Computed values

Formula; Symmetry; Case; experiment; Functional; Remark; Result
orthorhombic PtSi; Pnma; (201) facet, outer planes as cut: Si/Pt/PtSi/PtSi at depths of 0.0/0.3/0.6/1.7 Å, axes: 5.7 × 3.6 × 6.0 Å; PtSi (Pnma): work function = 5.4 eV (300 K); RPBE//rev-vdW-DF2; not checked against measurements; WF 4.80 eV
zinc-blende GaSb; F-43m; interstitial F, with the pure elements as reservoirs; -; rev-vdW-DF2 with HSE06 band edges; "an unsure finite-size correction; a lower state may be missing; not checked against measurements"; "midgap formation energy -2.48 eV; preferred defect charge q with the electron chemical potential at mid-gap -1 e"
gas-phase reaction CH3OH → HCHO + H2; -; -; -; ωB97M-V//PBE0-D3(BJ); this method missed its lab check on main-group barriers; single-step activation enthalpy at 298 K 374.1 kJ/mol
4H-SiC; -; phosphorus-vacancy pair (P_C–Va_C), in its lowest form at each charge; -; r²SCAN; "its two charges lie on unlike sites or axes; not checked against measurements"; "(+/−) transition level above the valence band 1.86 eV; pressure coefficient of the (+1/-1) transition level relative to the valence band maximum 4 meV/GPa; d[E_C − ε(+1/-1)]/dP -2 meV/GPa"
near-interfacial V_O defect with one F atom added, a-HfO2 on a-InGaZnO4; -; 1.1 Å into the amorphous HfO2 from interface 1; -; HISS; "one site in one model; a nearby site is lower; a lower state of another sort isn't counted; a lower structure may be missing; includes a wider rearrangement of the stack; not checked against measurements"; "passivation reaction energy referenced to F2 molecules, with the Fermi level at mid-gap of amorphous InGaZnO4 (negative = exothermic) -5.07 eV; ΔE_pass for HF → passivated defect + 1/2 H2, E_F at midgap of a-InGaZnO4 (negative = exothermic) -2.03 eV"
pseudomorphic Al0.25Ga0.75N on GaN(0001); -; "Ga atom (bonded to 3 N at 1.96 to 2.00 Å; 1.9 Å from the defect's centre; 1.6 Å into the GaN from the interface at the N face (000-1) of GaN) at an N vacancy (charge 0; spin moment 1 μB; 0.9 Å into the GaN from the interface at the N face (000-1) of GaN) in a stack"; -; HSE06 ΔSCF; "atoms' shifts narrowly missed their lab check; one small model of the interface; the alloy is an ordered stand-in; the mean of any spin-split line"; E_B(Ga 2p, with defect) − E_B(Ga 2p, same atom without defect) -0.27 eV
amorphous indium gallium zinc oxide with an atomic ratio of In:Ga:Zn = 10:1:1; -; O atom (bonded to 3 In at 2.04 to 2.10 Å) (the higher in coupling of 2 such), defect-free, quenched sample 4; -; LAK on r2SCAN geometries; "such values missed their lab check; a learned potential made the glass"; C_Q(¹⁷O) 6.11 MHz
InGaZnO4 in the amorphous state; -; "O atom (bonded to 2 In, 1 Ga and 1 Zn; 3.39 Å from the defect) at interstitial H (charge +1; as a hydroxyl; nearest metals In at 2.5 Å, In at 2.7 Å, In at 2.7 Å, Ga at 2.7 Å and Ga at 2.8 Å)"; -; LAK on r2SCAN geometries; "such values missed their lab check; a learned potential made the glass"; C_Q(¹⁷O) 1.59 MHz
adsorbed SiClCH2CHCH2 on the Ni-terminated (100) surface of δ-Ni2Si (axis convention b < a < c); -; -; -; RPBE//rev-vdW-DF2; the same calculation in rev-vdW-DF2 missed its lab check; formation energy relative to CH4(g), SiH4(g), HCl(g) and H2(g) 1.68 eV
exchange reaction MoO2Br2(g) + SiH2Cl2(g) → MoH(O)2Br(g) + SiHBrCl2(g); -; -; -; transition-state theory with Eckart tunneling on r2SCAN-D4//ωB97X-D3(BJ); not checked against measurements; "log10 of the high-pressure-limit rate constant (cm³ molecule⁻¹ s⁻¹) at 100 °C -29.7; log10 of the high-pressure-limit rate constant (cm³ molecule⁻¹ s⁻¹) at 200 °C -26.6; log10 of the high-pressure-limit rate constant (cm³ molecule⁻¹ s⁻¹) at 300 °C -24.6; log10 of the high-pressure-limit rate constant (cm³ molecule⁻¹ s⁻¹) at 400 °C -23.2"
1T-PtSe2 bilayer in the AA (AbC AbC) configuration; -; sites lettered from the bottom, anions in capitals; -; rev-vdW-DF2; not checked against measurements; "rigid-layer shear mode frequency 25.9 cm^-1; interlayer breathing mode frequency in the rigid-layer approximation 26.3 cm^-1"
gas-phase reaction Rh(acac)(cod) → Rh(cod) + acac; -; acac: acetylacetonato, cod: 1,5-cyclooctadiene; -; a collision-limit estimate on ωB97M-V//PBE0-D3(BJ); not checked against measurements; "upper-limit estimate of log10(k_∞ / s⁻¹) at T = 200 °C -24.4; upper-limit estimate of log10(k_∞ / s⁻¹) at T = 300 °C -16.3; upper-limit estimate of log10(k_∞ / s⁻¹) at T = 400 °C -10.6"